Compound; Case; Functional; Remark; Lattice parameter [Å]; Vertical centre-to-centre distance between the highest and lowest atoms [Å]; Central-anion displacement above the metal mid-height [Å]; out-of-plane polarization P_2D (positive upward) [pC/m]; Change in electrostatic potential from the vacuum below to the vacuum above [V]
an α-In2Se3-type monolayer of GaInTe3 (Te-Ga-Te-In-Te from the bottom); relaxed from a polar start, fourfold metal below and sixfold above; r2SCAN; not checked against measurements; 4.250; 7.06; 0.358; -8.72; -0.984